Calculated properties

gaseous Hf(NHMe)(OMe)3⁻, doublet, anion of: trimethoxo(methylamido)hafnium | ωB97X-D3(BJ) (remark: the ion is at best metastable) | widest O–Hf–O angle: 163 °
gaseous HfF(OH)3⁺, doublet, cation of: fluorotrihydroxohafnium | ωB97X-D3(BJ) | widest O–Hf–O angle: 118 °
gaseous Hf(OMe)4(CO)⁻, doublet, anion of: carbonyltetramethoxohafnium | ωB97X-D3(BJ) | widest O–Hf–O angle: 163 °